crystal	case	theory	remark	passivation reaction energy referenced to H₂ molecules, with the Fermi level at mid-gap of amorphous InGaZnO₄ (negative = exothermic) [eV]
oxygen vacancy with 2 incorporated hydrogen atoms near the interface of amorphous SiO₂ on amorphous InGaZnO₄	3.1 Å deep in a-InGaZnO₄, measured from interface 2	HSE06	one site in one model; a lower structure may be missing; the passivant doesn't stay bonded at the defect; an unsure charge correction; not checked against measurements	-3.16